Calculated properties

| formula | case | functional | remark | ZPVE correction to the diffusion activation energy [eV] |
|---|---|---|---|---|
| added fluorine atom in amorphous Ta50C25N25 | average over simulation cells | r2SCAN | not checked against measurements; a site's energy may be too low, if the glass itself settled; a most stable site has a host atom moved to another place, and a lower one may have been missed; an unconverged hop may be higher; the glass itself settled at a site, which makes this unsure; a learned potential made the glass | 0.00 |
| an extra Ar atom in amorphous Ta4N5 | mean over cells | r2SCAN | not checked against measurements; a cell of the glass isn't fully settled; the settled glass's own saddles weren't calculated, which makes the barrier unsure; a most stable site has a host atom moved to another place, and a lower one may have been missed; leaves out a cell with no converged saddle; a learned potential made the glass | 0.00 |